Within DFT-r2SCAN, V2W2B3C (space group Cm) is found to have a crystal density of 11.20 g/cm^3, an avg. NN distance r_NN of 2.028 angstrom, a unit cell dimension a of 6.231 angstrom, a b lattice parameter of 5.995 angstrom, a lattice parameter c of 4.367 angstrom and an angle β between the conventional lattice vectors a and c of 110.9 degrees.
Ge5Ni2Pt6Si3Sr4 (space group Fmm2) was studied in DFT-r2SCAN, where its crystal density equals 9.256 g/cm^3, its avg. NN distance r_NN equals 2.625 angstrom, its unit cell dimension a equals 8.609 angstrom, its b lattice parameter equals 8.649 angstrom, its lattice parameter c equals 20.10 angstrom and its mean interatomic distance between silicon and its 4 nearest neighbouring atoms equals 2.461 angstrom.